Simulation summary

Cu2ZnSiSe2Te2 [Fmm2], -2% uniaxial strain along [001] by HISS → average volume per atom 23.7 Å3/atom
Ga₄Al₃N₇ (gallium aluminum nitride) [No. 160] by HISS → average volume per atom 8.7 Å3/atom
YMn₂Ga₂C (yttrium manganese gallium carbide) [No. 123], -3% [100] uniaxial strain by HISS → average volume per atom 15.4 Å3/atom
ZnSc₄Zr intermetallic [No. 123] by DFT-PBEsol → average volume per atom 21.6 Å3/atom
Cu2MgSnS4 [I-4] by DFT-r2SCAN → average volume per atom 20.6 Å3/atom
K₂HfH₆ (potassium hafnium hydride) [No. 189] by DFT-PBEsol → average volume per atom 12.2 Å3/atom
LiMgBi intermetallic [No. 166] by DFT-PBEsol → average volume per atom 25.7 Å3/atom
HfIr₂B₂ (hafnium iridium boride) [No. 139] by DFT-r2SCAN → average volume per atom 12.3 Å3/atom
Hg₂Pb₂AsP₂Sb [No. 5] by PET-MAD-S 1.6 (machine-learned potential) → average volume per atom 29.8 Å3/atom
Sr₅CaAg₄Hg₂ intermetallic [No. 12] by DFT (LDA) → average volume per atom 26.2 Å3/atom
ZrSi2C3 [Imm2] by PET-OMat-S (machine-learned potential) → average volume per atom 12.3 Å3/atom
SnTeH₂ [No. 166] by r²SCAN+rVV10 → average volume per atom 16.2 Å3/atom